* SrTeF6(100) surface [C2/m, No. 12], 8.9 Å film: r2SCAN EA 2.19 eV
* ZnCd2SeTe2(100) surface [I-4m2, No. 119], 8.8 Å film: rVV10 EA 4.21 eV
* Ga2STe2 [Imm2], (100) surface, 12.3 Å film: r2SCAN EA 3.88 eV
* Sn3Se4(001) surface [C2/m, No. 12], 6.2 Å film: r2SCAN EA 4.05 eV
* ordered Hg0.5Zn0.5Se(100) surface [Pna21, No. 33], 7.2 Å film: HSE06 EA 4.18 eV
* GaAuZr(110) surface [F-43m, No. 216], 4.4 Å film: HSE06 EA 3.75 eV
* InBaLiCl6(11-20) surface [P312, No. 149], 9.9 Å film: BEEF-vdW EA 4.33 eV
* ordered Cd0.5Zn0.5S(110) surface [Pmn21, No. 31], 13.7 Å film: N12-SX EA 3.55 eV
* VMoWSe6, neutral molybdenum-on-selenium antisite defect (next to 2 Mo and 1 W) in a sheet, 27-atom cell: r2SCAN+rVV10 (remark: doubtful) EA 4.48 eV
* Cd2HgTe3 [Pmn21], (100) surface, 4.6 Å film: optB88-vdW EA 3.49 eV
* AuMnO3(100) surface [P21/m, No. 11], 4.4 Å film: r2SCAN (remark: not the ground state) EA 5.26 eV
* MgLiCl2Br(010) surface [P21/m, No. 11], 11.3 Å film: r2SCAN EA 1.91 eV